First-principles data

compound; symmetry; case; method; remark; result
FePdNi2N; P4/mmm; -; DFT-r2SCAN; -; "average DOS within approximately ±0.2 eV of the Fermi level 0.567 states/eV per atom; spin polarization ratio near the Fermi energy -53.84 %; largest atomic spin magnetic moment 2.989 μ_B"
Sn3Zn2SeTe4; R3m; -; DFT (LDA); -; average DOS within approximately ±0.2 eV of the Fermi level 0.134 states/eV per atom
GaLaCaGe; Amm2; on the lattice of CaLaGaSi; DFT (LDA); -; "average DOS within approximately ±0.2 eV of the Fermi level 0.500 states/eV per atom; mean carrier speed at the Fermi energy 3.080 10⁵ m/s"
Ga2Zn4La; Cmmm; at 20 GPa; mBEEF; -; average DOS within approximately ±0.2 eV of the Fermi level 0.251 states/eV per atom
Ti6ZnGa; Pm-3; +3% biaxial strain in the (001) plane; DFT-r2SCAN; -; "average DOS within approximately ±0.2 eV of the Fermi level 0.890 states/eV per atom; strain energy per atom 21.17 meV atom⁻¹; avg. in-plane stress (+ = tension) 7.044 GPa"
HfRuNiSi2; Cccm; -; SCAN; -; average DOS within approximately ±0.2 eV of the Fermi level 0.392 states/eV per atom
Ni2Co3Ga; Cmmm; -; DFT-r2SCAN; -; "average DOS within approximately ±0.2 eV of the Fermi level 0.678 states/eV per atom; spin polarization ratio near the Fermi energy -58.78 %; largest atomic spin magnetic moment 1.887 μ_B"
Al4AgMgBa2; C2/m; -0.8% uniaxial strain along [010]; DFT-r2SCAN; -; "average DOS within approximately ±0.2 eV of the Fermi level 0.586 states/eV per atom; strain energy per atom 0.357 meV atom⁻¹; uniaxial stress (+ tensile, − compressive) -0.559 GPa"
Ru; -; -; GW (G0W0@PBEsol); -; "average DOS within approximately ±0.2 eV of the Fermi level 0.756 states/eV per atom; mean carrier speed at the Fermi energy 6.762 10⁵ m/s"
HfNi4S4; I-42m; +0.5% biaxial strain in the (110) plane; DFT-HSE06; -; "average DOS within approximately ±0.2 eV of the Fermi level 0.570 states/eV per atom; strain energy per atom 0.191 meV atom⁻¹; avg. in-plane stress (+ = tension) 0.411 GPa"
Co3PtAl4; Im-3m; -; WC; -; "average DOS within approximately ±0.2 eV of the Fermi level 0.468 states/eV per atom; spin polarization ratio near the Fermi energy 44.67 %; largest atomic spin magnetic moment 0.430 μ_B"
NiPtBa4; C2/m; on the lattice of Ba4PtPd; DFT-PBEsol; -; average DOS within approximately ±0.2 eV of the Fermi level 0.503 states/eV per atom
Ta2TiCr2C5; R3m; -; WC; -; "average DOS within approximately ±0.2 eV of the Fermi level 0.617 states/eV per atom; spin polarization ratio near the Fermi energy 41.47 %; largest atomic spin magnetic moment 1.454 μ_B"
TaCa2O4; I4/mmm; on the lattice of Sr2TaO4; SCAN+rVV10; -; average DOS within approximately ±0.2 eV of the Fermi level 0.415 states/eV per atom
AuMo3; Pm-3n; -; HSE12s; -; average DOS within approximately ±0.2 eV of the Fermi level 0.628 states/eV per atom
MoP2; Cmc21; -; DFT-PBEsol; -; "average DOS within approximately ±0.2 eV of the Fermi level 0.166 states/eV per atom; Voigt–Reuss–Hill shear modulus 135.9 GPa; Young's modulus E in the Hill approximation 329.5 GPa; relative total energy (C2/m phase taken as zero) -17.77 meV atom⁻¹; Poisson's ratio from the Hill-averaged bulk and shear moduli 0.212; v_L (polycrystal) 7.818 km/s"
CaAg2PbSSe3; P1; at 1.5 GPa; DFT-r2SCAN; -; average DOS within approximately ±0.2 eV of the Fermi level 0.450 states/eV per atom
MgMoTiC; P63mc; -; DFT-PBEsol; -; "average DOS within approximately ±0.2 eV of the Fermi level 0.653 states/eV per atom; Voigt–Reuss–Hill shear modulus 81.03 GPa; Young's modulus E in the Hill approximation 199.9 GPa; C11 274.9 GPa; C12 83.13 GPa; C13 53.95 GPa"
PtCo2; P-3m1; +2% biaxial strain in the (0001) plane, other dimensions held; r2SCAN-L; -; "average DOS within approximately ±0.2 eV of the Fermi level 0.911 states/eV per atom; mean carrier speed at the Fermi energy 3.710 10⁵ m/s; spin polarization ratio near the Fermi energy -63.02 %; largest atomic spin magnetic moment 1.891 μ_B; strain energy per atom 13.66 meV atom⁻¹; avg. in-plane stress (+ = tension) 9.306 GPa"
Co7Fe; Pmmm; -; rMS-RPBEl; -; "average DOS within approximately ±0.2 eV of the Fermi level 0.632 states/eV per atom; spin polarization ratio near the Fermi energy -55.22 %; largest atomic spin magnetic moment 2.737 μ_B"
Ga3Ag4MgCa2; P-4m2; -; r2SCAN+rVV10; -; average DOS within approximately ±0.2 eV of the Fermi level 0.443 states/eV per atom
Pd2Co3Ge3; P3m1; -; DFT (LDA); -; "average DOS within approximately ±0.2 eV of the Fermi level 0.835 states/eV per atom; spin polarization ratio near the Fermi energy -17.55 %; largest atomic spin magnetic moment 1.009 μ_B; spin-orbit-induced magnetic anisotropy energy (positive for an easy axis) -0.009 meV atom⁻¹; K_MCA (> 0 for an easy axis) -0.115 MJ/m³; orbital magnetic moment μ_L of the most magnetic species 0.048 μ_B"
Na2HgF6; Fm-3m; -; DFT-r2SCAN; -; average DOS within approximately ±0.2 eV of the Fermi level 0.736 states/eV per atom
BiCu; Pmma; -2% biaxial strain in the (001) plane; rev-vdW-DF2; doubtful; average DOS within approximately ±0.2 eV of the Fermi level 0.333 states/eV per atom